Calculated properties

La2CuO4 in Cmce, +3% uniaxial strain along [010]
functional: DFT-PBEsol
average DOS within approximately ±0.4 eV of the Fermi level: 0.137 states/eV per atom
strain energy E_s: 6.462 meV/atom
longitudinal stress in uniaxial tension (+) or compression (−): 5.371 GPa

tetragonal InHBr2 in No. 140
functional: WC
V/N: 26 Å3/atom

monoclinic Na2LaYSe4 in No. 10
functional: PET-MAD-S 1.6 (machine-learned potential)
remark: without LO-TO splitting
highest-frequency Γ mode without LO–TO splitting: 209 1/cm

rhombohedral Rh4Ir in No. 166
functional: BEEF-vdW
remark: doubtful: it includes the strain energy of another functional's geometry
E_form: 0.0 eV atom⁻¹

orthorhombic Ag2SbGaTe4 in No. 42
functional: DFT-PBEsol
calculated band gap: 0.0 eV

hexagonal Pd6HfGe4 in No. 187
functional: hybrid DFT (HSE06)
V/N: 16 Å3/atom

FePt3Cd2 in P4/mmm, on the lattice of FePt3Zn2
functional: PBEsol+DMFT
largest long-lived d-shell local moment in the paramagnetic state: 2.728 Bohr magnetons
maximum instantaneous local moment of a d shell: 2.878 Bohr magnetons

tetragonal ordered ZrTa1.5Nb0.5N in No. 99, +1.6% equibiaxial strain in (001)
functional: hybrid DFT (HSE06)
average DOS within approximately ±0.2 eV of the Fermi level: 0.472 states/eV per atom

hexagonal Ru6HfGe4 in No. 187
functional: DFT-PBEsol
minimum optical phonon frequency ω_min at the Γ point (imaginary modes negative): 50.41 1/cm

monoclinic ZrTa3Pt2Ge4 in No. 8, +1% [001] uniaxial strain, lateral dimensions fixed
functional: hybrid DFT (HSE06)
average DOS within approximately ±0.2 eV of the Fermi level: 0.284 states/eV per atom
strain energy E_s: 1.395 meV/atom
longitudinal stress in uniaxial tension (+) or compression (−): 2.593 GPa

triclinic CuS2O7 in No. 2
functional: DFT (r2SCAN)
remark: doubtful: it includes the strain energy of another functional's geometry
E_form: -1.3 eV atom⁻¹

monoclinic NiPd3Au2Sn8 in No. 6
functional: DFT (r2SCAN)
E_form: -0.3 eV atom⁻¹

triclinic C30H20 in No. 2, under an applied pressure of 2 GPa
functional: rVV10
remark: doubtful: the cell isn't fully relaxed
calculated band gap: 1.4 eV

orthorhombic MnFeCo3Ni3 in No. 38
functional: rMS-RPBEl
average DOS within approximately ±0.2 eV of the Fermi level: 0.782 states/eV per atom
spin polarization P close to the Fermi level: -37.26 %
highest spin magnetic moment among all atomic sites: 3.198 Bohr magnetons

tetragonal AgGa4AlSe8 in No. 111, lattice fixed to that of AgIn4AlSe8
functional: hybrid DFT (HSE06)
calculated band gap: 1.1 eV

trigonal Zr3VIn2C2 in No. 156
functional: vdW-DF3-opt1
V/N: 17 Å3/atom

CsCl-type ThBi
functional: DFT (r2SCAN)
calculated band gap: 0.0 eV

trigonal Ir2Co3Ag in No. 156
functional: optB88-vdW
net magnetization: 0.9 μ_B/atom

C10H6In2F4N4 in C2/m
functional: rVV10
remark: doubtful
harmonic mean of the directional hole effective masses: 2.538 m₀

rutile tin dioxide
functional: hybrid DFT (HSE06)
unit cell dimension a: 4.760 Å
c-axis length: 3.193 Å
density ρ: 6.920 g/cm3
mean distance to the closest neighbouring atom: 2.060 Å
shortest center-to-vertex distance in the Sn coordination polyhedron: 2.060 Å
longest Sn–X distance (X = first-shell neighbor): 2.062 Å
lab value: a = 4.738, c = 3.187 Å (tetragonal), density 7.02 g/cm³ (cassiterite)

Y2MnZrS6 in R3
functional: DFT-PBEsol
net magnetization: 0.5 μ_B/atom

orthorhombic Pd2PtAuZn in No. 63
functional: HSE12s
V/N: 15 Å3/atom

rhombohedral Ti4MnSe8 in No. 166
functional: HSEsol
highest spin magnetic moment among all atomic sites: 4.376 Bohr magnetons

Ti4AlC2Se in P-6m2
functional: GAM
average DOS within approximately ±0.2 eV of the Fermi level: 0.254 states/eV per atom